DFT results

According to r2SCAN meta-GGA, a Ta_Si center in 3C-SiC [F-43m, #216] has a Bader charge of the Ta atom (defect charge +1) of 2.15 e.

At the HSE06 on r²SCAN geometries level, an O atom (bonded to 2 Ga and 1 Zn at 1.85 to 1.96 Å) in non-crystalline In–Ga–Zn oxide with [In]:[Ga]:[Zn] = 1:3:6 (quenched structure 3, no defects) (remark: such values missed their lab check; a learned potential made the glass) shows a quadrupole coupling C_Q of ¹⁷O of 5.43 MHz.